Computed values

Calculations on an Al dopant on a Si site paired with an Al dopant on a Si site (AlSi–AlSi) in 4H-silicon carbide (4H polytype, charge -1, spin 1/2, on the hexagonal site of Si and the hexagonal site of Si, about Cs symmetry, nucleus: Si with 4 C at 1.85 to 1.90 Å, 3.57 Å from the atom with the most spin, mean of 4 alike) with DD-PBE0 on HSE06 geometries yield a local spin population from Voronoi analysis of -0.001 electrons.

Calculations on an Ga atom dissolved interstitially in amorphous ZrO<sub>2</sub> (q = +3 e, averaged over the simulation cells) with r²SCAN+rVV10 on r²SCAN geometries (remark: not checked against measurements; a learned potential made the glass) yield an overall barrier to travel 10 Å from the most stable position of 3.64 eV.

Calculations on Al-doped polar orthorhombic ZrO<sub>2</sub> (Pca2₁) with Al on 12.5% of cation sites and charge-compensating vacancies on 3.12% of O sites ((111) film, +2% biaxial strain, one Zr<sub>28</sub>Al<sub>4</sub>O<sub>62</sub> SQS, lowest-barrier unconstrained switching path found, 32 f.u.) with HSE06 on r²SCAN+rVV10 geometries (remark: the polar phase is strongly distorted) yield a theoretical band gap E<sub>g</sub> (at the transition state) of 5.09 eV.

Calculations on a Cl atom (bonded to B; accepting an H bond from O) of intact adsorbed BCl3 on hydroxylated m-ZrO<sub>2</sub>(-111) at a bridging OH coverage of 4.5 nm⁻² (θ = 0.75 nm⁻²) with HSE06 ΔSCF on r²SCAN+rVV10 geometries (remark: its lab check passed, but had no case like this; a bond of the surface opens) yield a binding energy E<sub>b</sub> of the chlorine 2p3/2 level with respect to the vacuum level of the surface without adsorbates (calibrated to one measured line) of 204.35 eV.

Calculations on a Zr dopant on a Si site paired with a Ge dopant on a Si site (ZrSi–GeSi) in alpha-quartz silica (space group P3<sub>2</sub>21, no. 154) (charge -1, spin 1/2, about C1 symmetry, nucleus: Zr with 5 O at 1.92 to 2.57 Å, part of the defect, 3.15 Å from the atom with the most spin) with HSE (remark: a lower, rearranged state exists) yield a ⁹¹Zr quadrupole coupling constant C<sub>Q</sub> of 70.9 MHz, a η<sub>Q</sub> of 0.33, a local spin population from Voronoi analysis of 0.002 electrons, a s-projected spin magnetization within the atom's PAW sphere of 0.001 electrons and a d-orbital spin population in the atom's PAW sphere of 0.001 electrons.

With HSE06 on r²SCAN geometries, we obtain for an O atom (bonded to 2 In and 2 Zn; 2.92 Å from the defect) at interstitial H (charge -1; as H on metal; nearest metals In at 1.8 Å, In at 1.9 Å, Zn at 2.8 Å, Ga at 2.9 Å and Zn at 3.2 Å) in a-InGaZnO (In:Ga:Zn = 5:1:3) (remark: such values missed their lab check; a learned potential made the glass; usually not the lowest form at this charge; the sign means little, as η is near 1) a ¹⁷O NMR quadrupolar coupling parameter C_Q of -2.52 MHz.

Calculations on Mg on C's site next to O on C's site in C (space group Fd-3m) (charge +2, spin 1, about C3v symmetry, nucleus: Mg with 1 O at 1.77 Å and 11 C at 1.87 to 2.57 Å, part of the defect, 1.87 Å from the atom with the most spin) with DD-PBE0 on HSE06 geometries (remark: the isotropic part lacks core polarization) yield an isotropic part of the ²⁵Mg hyperfine tensor of 14.1 MHz and a ²⁵Mg axial hyperfine parameter b (A∥ = a + 2b) of 3.39 MHz.

Calculations on the reaction Al-O + H2 → Al-H + H-O of one molecule with one Al-O bond in amorphous phase of Al<sub>3</sub>O<sub>3</sub>N (for a single 1.74 Å bond selected for its low transition-state energy, attacked Al coordinated by 3 O and 1 N, leaving O by 3 Al at 117° and 126° to that bond) with r²SCAN on r²SCAN+rVV10 geometries (remark: not checked against measurements; a learned potential made the glass; the search is unsure in glasses with a metal) yield a reactant complex energy with respect to the isolated molecule and the empty glass of 0.70 eV.

Calculations on a Zn atom (bonded to 4 O; 3.09 Å from the defect) at interstitial H (charge +1; as a hydroxyl; nearest metals Zn at 2.2 Å, Zn at 2.5 Å, In at 2.7 Å, In at 2.8 Å and Zn at 2.8 Å) in non-crystalline In-Zn oxide of metal composition In:Zn = 1:3 with r²SCAN (remark: not checked against measurements; a learned potential made the glass; without the cell's charged background, about 0.2 eV higher per unit of positive charge; with the core hole its sign may differ) yield an initial-state contribution to the Zn 1s binding energy shift from the average over Zn atoms in the defect-free film of -0.09 eV and a change in the atom's initial-state Zn 1s binding energy on introducing the defect of 0.08 eV.

Calculations on the dissociation of adsorbed HI into adsorbed H and I on Mo(110) with 6.2 preadsorbed Br atoms per nm² (A = 1.12 nm²) with RPBE//rev-vdW-DF2 (remark: not checked against measurements) yield a ΔE of reaction with adsorbates at infinite separation of -2.13 eV.

Calculations on an O atom (bonded to 4 Zn; 3.22 Å from the defect) at interstitial H (charge -1; as H on metal; nearest metals In at 1.8 Å, Zn at 2.7 Å, In at 2.8 Å, Zn at 2.9 Å and Zn at 2.9 Å) in non-crystalline In-Zn oxide of metal composition In:Zn = 1:5 with r²SCAN (remark: not checked against measurements; a learned potential made the glass; usually not the lowest form at this charge; includes a lasting rearrangement of the glass; without the cell's charged background, about 0.2 eV higher per unit of positive charge; with the core hole its sign may differ) yield an initial-state contribution to the O 1s binding energy shift from the average over O atoms in the defect-free film of 0.06 eV and a change in the atom's initial-state O 1s binding energy on introducing the defect of -0.06 eV.

With binary-encounter-Bethe (BEB) theory on G0W0 levels//ωB97X-D3(BJ), we obtain for gaseous ScCl2(OiPr) (name: dichloro(isopropoxo)scandium) (remark: not checked against measurements) a total ionisation cross section σ<sub>ion</sub> for 12 eV electrons of 0.309 Å², a total ionisation cross section σ<sub>ion</sub> for 15 eV electrons of 2.81 Å², a total ionisation cross section σ<sub>ion</sub> for 20 eV electrons of 7.60 Å², a total ionisation cross section σ<sub>ion</sub> for 30 eV electrons of 14.2 Å², a total ionisation cross section σ<sub>ion</sub> for 50 eV electrons of 19.5 Å² and a total ionisation cross section σ<sub>ion</sub> for 70 eV electrons of 20.6 Å².

With HSE, we obtain for a Mg dopant on an Al site paired with a La dopant on an Al site (MgAl–LaAl) in alpha-aluminum oxide (space group R-3c, no. 167) (charge 0, spin 1/2, about C1 symmetry, nucleus: O with 3 Al at 1.86 to 1.97 Å, 1 O at 2.12 Å and 1 Mg at 2.27 Å, with the most spin) a principal component of A(¹⁷O) with the smallest absolute value of 16.7 MHz, an intermediate-magnitude principal value of the ¹⁷O hyperfine tensor of 17.1 MHz, a ¹⁷O A-tensor eigenvalue of largest magnitude of -223 MHz and a core contribution to the ¹⁷O Fermi contact term of 67.4 MHz.

Calculations on ClF<sub>3</sub> adsorbate on a substrate-free WSe<sub>2</sub> monolayer (molecular adsorbate, areal density 0.66 nm⁻²) with RPBE-D3//r²SCAN+rVV10 (remark: not checked against measurements) yield an adsorption energy (negative if bound) of -0.44 eV.

Calculations on an Au atom dissolved interstitially in amorphous TaN (relaxed from the largest voids, site-averaged) with PBEsol on r²SCAN geometries (remark: not checked against measurements; a learned potential made the glass; an estimate, as the glass settled further at some sites) yield a solution energy with respect to elemental bulk Au of 0.65 eV.

With HSE, we obtain for Zn on Ga's site next to a vacancy of N in wurtzite GaN (space group P63mc) (charge +1, spin 1/2, about Cs symmetry, nucleus: Zn with 3 N at 1.95 to 1.96 Å, part of the defect, 3.5 Å from the atom with the most spin) (remark: this charge is never the stable one; the isotropic part lacks core polarization) a ⁶⁷Zn Fermi contact parameter a of -3.73 MHz and a b(⁶⁷Zn) (hyperfine convention A∥ = a + 2b) of 3.31 MHz.

With rev-vdW-DF2, we obtain for the band of the bend of OH bonded to two Hf (the 2nd highest in wavenumber of 4 such; one mode per cell) at the reacting site after the step O-H* + Si(nPr)Cl3 → O-Si(nPr)Cl2* + HCl on hydroxylated m-HfO<sub>2</sub>(-111) (2.3 terminal OH and 2.3 μ-OH per nm²) (simulation cell of 1.3 nm²) (remark: not checked against measurements; the product may have lower forms) an IR intensity per cell with the field normal to the surface of 0.7 km/mol.

Calculations on a Pd dopant on an Al site (PdAl) in wurtzite aluminum nitride (space group P6<sub>3</sub>mc, no. 186) (charge +2, spin 1/2, about Cs symmetry, nucleus: Al with 4 N at 1.86 to 1.94 Å, 3.14 Å from the atom with the most spin, mean of 4 alike) with PBEsol on HSE06 geometries (remark: the isotropic part lacks core polarization) yield a ²⁷Al isotropic hyperfine coupling constant of -4.07 MHz and a b(²⁷Al) = (A<sub>∥</sub> − A<sub>iso</sub>)/2 of 0.37 MHz.

Calculations on P_Ti in a-TiB<sub>2</sub> (site average) with RPBE on r²SCAN geometries (remark: not checked against measurements; a learned potential made the glass; some hops end in hardly any well; some hops differ from the host atom's; only 2 sites gave a value; sites were chosen for an easy hop of the host's atom) yield an activation energy of the vacancy hop relative to that of Ti itself (difference in barriers minus vacancy binding) of -1.13 eV.

Calculations on initially clean W(110) after adsorption of 4.7 I atoms per nm² (cell area 0.85 nm²) with r²SCAN+rVV10 yield a mean Bader charge before modification of surface W bonded to 1 I of the added atoms of -0.07 e, a mean QTAIM (Bader) atomic charge of surface W in the modified surface, 1 added I attached of 0.09 e, a mean d(W–W) of intact back bonds, pre-modification, surface W receiving 1 added I of 2.717 Å and a mean interatomic distance along intact W–W back bonds in the modified surface, for surface W binding 1 added I of 2.723 Å.

With HSE, we obtain for wurtzite AlN with Fe on 25% of the cation sites (stress-free, one quasi-random Al36Fe12N48 cell, single domain) (remark: not checked against measurements; an electronic state is unsure) an elastic tensor component C<sub>11</sub> of 365 GPa, an elastic tensor component C<sub>12</sub> of 145 GPa, an elastic tensor component C<sub>13</sub> of 122 GPa, an elastic tensor component C<sub>33</sub> of 339 GPa and an elastic tensor component C<sub>44</sub> of 105 GPa.

Calculations on a trivalent silicon defect bonded to three oxygen atoms near the SiO<sub>2</sub>/Si(001) interface in model 2 (2.6 Å into the amorphous SiO2 from interface 1, total charge 0, reaction: Si-Cl + H2O → Si-OH + HCl) with r²SCAN + harmonic transition-state theory (remark: one path at one site in one model; only H's modes are counted, with one too many at the saddle; no tunnelling; not checked against measurements) yield a H/D KIE for the forward step at 125 °C of 1.1, a H/D KIE for the forward step at 400 °C of 1.1, a hydrogen/deuterium rate ratio of the back reaction at 125 °C of 0.5 and a hydrogen/deuterium rate ratio of the back reaction at 400 °C of 0.7.

Calculations on the 4H polytype of SiC (P6₃mc) with magnesium substituted for 6.25% of its silicon atoms (3.0×10²¹ dopants per cm³) (ordered array of neutral impurities on quasi-cubic (k) sites, 4 nearest-neighbor C, pure host's r2SCAN lattice, local symmetry 3m, spin-orbit coupling neglected) with LAK on r²SCAN geometries (remark: not checked against measurements; another form is close in energy, and other methods may prefer it; the valence band edge is ill-defined) yield a theoretical centroid of the second-lowest minority-spin impurity band in the band gap, measured from the valence band maximum of 1.28 eV, a theoretical bottom of the second-lowest minority-spin impurity band in the gap above the valence band edge of 0.75 eV, a theoretical maximum energy of the second-lowest minority-spin in-gap impurity band above the VBM of 1.58 eV, an occupation of the second-lowest minority-spin in-gap impurity band of 0.0 %, a Mg-projected weight of the second-lowest minority-spin IB in the gap of 8 % and a projected weight on the magnesium dopant's neighbours of the second-lowest minority-spin impurity band in the band gap of 69 %.

Calculations on a Si dopant on an Al site paired with a Mg dopant on an Al site (SiAl–MgAl) in rhombohedral LAO (space group R-3c, no. 167) (charge 0, C1 symmetry, local vibrational mode: the only one, mostly of atoms other than the defect's Si) with RPBE at r²SCAN's lattice (remark: its lab check passed, but had no case like this; may lie within the host's longitudinal optical band) yield a harmonic frequency of 772 cm⁻¹.

With r²SCAN, we obtain for an O atom (bonded to 1 In and 2 Ga; 2.81 Å from the defect) at interstitial H (charge -1; as a hydroxyl; nearest metals In at 2.5 Å, In at 2.5 Å, Ga at 2.5 Å, Ga at 2.6 Å and In at 2.6 Å) in non-crystalline In-Ga oxide of metal composition In:Ga = 1:2 (remark: such values missed their lab check; a learned potential made the glass; metals trap two of the electrons, and in HSE06 such forms are almost never as stable as charge +1) a ¹⁷O NMR quadrupolar coupling parameter C_Q of 4.63 MHz and an asymmetry parameter η of the electric field gradient tensor of 0.65.

With GGA-PBEsol, we obtain for the band of the skeletal bend at CH bonded to two C and Ru (mixed with the antisymmetric Ru-C stretch of CH bonded to two C and Ru; the lower in wavenumber of 2 such; 2 modes per cell) at the reacting site after the step N-H* + RuCp2 → N-Ru(C5H5)* + CpH on β-Si3N4(0001) with 6.0 NH2 and 6.0 NH per nm² (1.5 nm² cell) (remark: not checked against measurements; the product may have lower forms; rough, from few k-points) a total in-plane IR intensity per cell (both components added) of 9.9 km/mol.

Calculations on the binding of C<sub>2</sub>O<sub>4</sub>²⁻ to [Pd(C<sub>2</sub>O<sub>4</sub>)(H<sub>2</sub>O)<sub>2</sub>] in water to give [Pd(C<sub>2</sub>O<sub>4</sub>)<sub>2</sub>]²⁻ and 2 H<sub>2</sub>O (ligand, in any protonation state: oxalate) with r²SCAN-D4/SMD//B3LYP-D4 with no outer waters (remark: the same calculation in ωB97M-V/SMD missed its lab check; the method's mean absolute error on like measurements is 10.1 log units) yield a log stability constant (log₁₀ K) at 25 °C of 17.7.

Calculations on randomly placed F atoms on Ir sites in cubic Ir (iridium) (space group Fm-3m, no. 225) (defect-to-lattice-site ratio 2.9:100) with GGA-PBEsol (remark: many defects may have changed form on relaxing; not fully relaxed) yield a mass density of 22.1 g/cm3 and a volumetric strain with respect to the ideal crystal with an equal number of sites (error bar of at least 0.5 percentage points) of -0.3 %.

With harmonic transition-state theory on r²SCAN+rVV10//rev-vdW-DF2, we obtain for SiH<sub>2</sub>CH<sub>3</sub>* → SiHCH<sub>3</sub>* + H* on Pt(111) (remark: the same calculation in rev-vdW-DF2 missed its lab check on barriers; no saddle was found on the path; a reactant or product has no intact minimum; further bonds break past the saddle) a decadic logarithm of the forward rate coefficient in s⁻¹ at 200 °C of 12.8, a decadic logarithm of the forward rate coefficient in s⁻¹ at 300 °C of 13.0 and a decadic logarithm of the forward rate coefficient in s⁻¹ at 400 °C of 13.0.

Calculations on adsorbed PCH<sub>3</sub> → adsorbed CH<sub>3</sub> + adsorbed P on θ-CuAl<sub>2</sub>(101) with Al/Cu termination with harmonic transition-state theory on r²SCAN+rVV10//rev-vdW-DF2 (remark: the same calculation in rev-vdW-DF2 missed its lab check on barriers) yield a decadic logarithm of the forward rate coefficient in s⁻¹ at 200 °C of -0.4, a decadic logarithm of the forward rate coefficient in s⁻¹ at 300 °C of 1.9, a decadic logarithm of the forward rate coefficient in s⁻¹ at 400 °C of 3.5 and a log10(k<sub>rev</sub>/s⁻¹) at 300 °C, per site at unit coverages of -0.3.

With r²SCAN, we obtain for grain boundary diffusion of Co along the Σ5 (310)[001] symmetric tilt grain boundary in fcc Cu (remark: this method missed its lab check) a diffusion activation energy along [001], including any defect formation of 0.85 eV, a diffusion activation energy along [1-30], including any defect formation of 1.21 eV, an activation energy in the easiest direction minus the bulk value of -1.14 eV and an effective boundary activation energy with segregation, Q<sub>gb</sub> + E<sub>seg</sub>, minus the bulk activation energy (lowest-Q direction) of -1.24 eV.

With ωB97M-V with measured sublimation enthalpies and rev-vdW-DF2's formation energy of the solid, we obtain for the reaction Ni(EtCp)2(g) + SiH3CH3(g) → NiSi(s) + 2 cyclo[C(CHCH3)CHCHCHCH](g) + 1/2 C2H4(g) + 3 H2(g) (remark: this method missed its lab check) a reaction enthalpy at 298 K of 1.30 eV.